Within r²SCAN, a Zn atom (bonded to 5 O at 2.02 to 2.15 Å) in am-InGaZnO₄ (non-defective cell, melt-quench realization 5) (remark: such values missed their lab check; a learned potential made the glass) is found to have a ⁶⁷Zn quadrupole coupling constant (C_Q) of 4.2 MHz and an EFG tensor asymmetry of 0.52.